First-principles data

## reaction Rh(hfac)(CO)2* → Rh(hfac)(CO)* + CO* on Rh(111) precovered with 0.6 hfac per nm², 1.57 nm² cell, hfac: hexafluoroacetylacetonate
harmonic transition-state theory on optB88-vdW//rev-vdW-DF2 results
remark: the same calculation in rev-vdW-DF2 missed its lab check on clean surfaces' barriers; may be too fast, as any rise to the separated fragments isn't counted
decadic logarithm of the forward rate coefficient in s⁻¹ at 200 °C: 9.6
decadic logarithm of the forward rate coefficient in s⁻¹ at 300 °C: 10.3
decadic logarithm of the forward rate coefficient in s⁻¹ at 400 °C: 10.8
common logarithm of the reaction probability per surface collision from the gas phase at 300 °C, layer blocking not included: 0.0

## dissociation of adsorbed Ti(CH₃) into adsorbed Ti and adsorbed CH₃ on the mixed Si/Ti-terminated Ti₅Si₃(0001) surface
harmonic transition-state theory on RPBE//rev-vdW-DF2 results
remark: the program warned about an electronic state
decadic logarithm of the forward rate coefficient in s⁻¹ at 200 °C: 4.9
decadic logarithm of the forward rate coefficient in s⁻¹ at 300 °C: 6.3
decadic logarithm of the forward rate coefficient in s⁻¹ at 400 °C: 7.2
log10 of the reverse rate coefficient in s⁻¹ per surface site at 300 °C, for unit coverages of the reacting species: 4.1

## Al(C₂H₅)* → Al* + C₂H₅* on the Al-terminated NiAl(100) surface
harmonic transition-state theory on RPBE//rev-vdW-DF2 results
remark: the barrier may be too low, as DFT didn't follow the whole path
decadic logarithm of the forward rate coefficient in s⁻¹ at 200 °C: 1.1
decadic logarithm of the forward rate coefficient in s⁻¹ at 300 °C: 3.0
decadic logarithm of the forward rate coefficient in s⁻¹ at 400 °C: 4.3
log10 of the reverse rate coefficient in s⁻¹ per surface site at 300 °C, for unit coverages of the reacting species: 3.5

## reaction Ir(hfac)(CO)2* → Ir(CO)2* + hfac* on Ir(111) precovered with 7.4 Si per nm², 1.61 nm² cell, hfac: hexafluoroacetylacetonate
harmonic transition-state theory on optB88-vdW//rev-vdW-DF2 results
remark: the same calculation in rev-vdW-DF2 missed its lab check on clean surfaces' barriers; the surface itself rearranges; only an estimate, as no saddle converged; may be too fast, as any rise to the separated fragments isn't counted
decadic logarithm of the forward rate coefficient in s⁻¹ at 200 °C: -3.8
decadic logarithm of the forward rate coefficient in s⁻¹ at 300 °C: -0.9
decadic logarithm of the forward rate coefficient in s⁻¹ at 400 °C: 1.2